Simulation summary

compound; case; theory; remark; result
a-SiO₂/O-Co(CO)₂* with 4.1 OH nm⁻², formed via O-H* + CoCp(CO)2 → O-Co(CO)₂* + CpH; H2 adsorbed, cell footprint 1.45 nm²; transition-state theory on optB88-vdW//r2SCAN+rVV10; "not checked against measurements; one patch of a glass that a learned potential made; the precursor's own reaction is doubtful; the slab has a lower form"; "log10 of the molecular desorption rate constant in s⁻¹ at 150 °C 12.3; log10 of the molecular desorption rate constant in s⁻¹ at 250 °C 12.2; log10 of the molecular desorption rate constant in s⁻¹ at 350 °C 12.1; log10 of the molecular desorption rate constant in s⁻¹ at 450 °C 12.0"
clean copper (111) surface; "hydridodimethylaluminium adsorbed on a full inhibitor layer of butanethiol (bound by BuSH → C4H9S* + ½ H2; 6.1 per nm²), cell footprint 1.48 nm²"; transition-state theory on optB88-vdW//r2SCAN+rVV10; "not checked against measurements; with estimated vibrations"; "log10 of the molecular desorption rate constant in s⁻¹ at 150 °C 12.1; log10 of the molecular desorption rate constant in s⁻¹ at 250 °C 12.8"
clean TiN (100) facet; "Si2Cl6 adsorbed on a full inhibitor layer of aniline (bound by aniline → C6H6N* + ½ H2; 4.5 per nm²), cell footprint 1.78 nm²"; transition-state theory on optB88-vdW//r2SCAN+rVV10; "not checked against measurements; its electronic state is in doubt; with estimated vibrations"; log10 of the molecular desorption rate constant in s⁻¹ at 250 °C 13.0
Si(110) covered by a monolayer of hydrogen (one atom bound to each uppermost Si); (cyclopentadienyl)tris(dimethylamido)hafnium adsorbed, cell footprint 1.25 nm²; transition-state theory on HSE06-D3(BJ)//r2SCAN+rVV10; not checked against measurements; "log10 of the molecular desorption rate constant in s⁻¹ at 150 °C 11.5; log10 of the molecular desorption rate constant in s⁻¹ at 250 °C 13.0"
clean tungsten (110) surface; "triethylaluminium adsorbed on a full inhibitor layer of butanethiol (bound by BuSH → C4H9S* + ½ H2; 6.1 per nm²), cell footprint 1.48 nm²"; transition-state theory on r2SCAN+rVV10; "not checked against measurements; with estimated vibrations"; log10 of the molecular desorption rate constant in s⁻¹ at 150 °C 12.6
β-Si3N4(0001) with 6.0 Si-H and 6.0 NH per nm²; (cyclopentadienyl)tris(dimethylamido)hafnium adsorbed, 1.50 nm² cell; transition-state theory on rev-vdW-DF2//r2SCAN+rVV10; not checked against measurements; log10 of the molecular desorption rate constant in s⁻¹ at 150 °C 11.9
amorphous HfO2 with 6.7 OH per nm²; "(cyclopentadienyl)tris(dimethylamido)hafnium adsorbed on a full inhibitor layer of 1,3-dimethylimidazol-2-ylidene (bound by IMe + H* → C5H9N2*; 0.8 per nm²), 1.19 nm² cell"; transition-state theory on optB88-vdW//r2SCAN+rVV10; "not checked against measurements; it binds more strongly between the inhibitors; one patch of a glass that a learned potential made; with estimated vibrations"; "log10 of the molecular desorption rate constant in s⁻¹ at 150 °C 7.5; log10 of the molecular desorption rate constant in s⁻¹ at 250 °C 10.5; log10 of the molecular desorption rate constant in s⁻¹ at 350 °C 12.5"
clean ruthenium (0001) surface; "HfCl4 adsorbed on a full inhibitor layer of butyltrihydroxysilane (bound by Si(nBu)(OH)3 → SiC4H11O3* + ½ H2; 5.1 per nm²), less one molecule per cell,, cell footprint 1.57 nm²"; transition-state theory on r2SCAN+rVV10; "not checked against measurements; it binds more strongly between the inhibitors; the reference layer relaxed to a lower form; with estimated vibrations"; log10 of the molecular desorption rate constant in s⁻¹ at 150 °C 12.2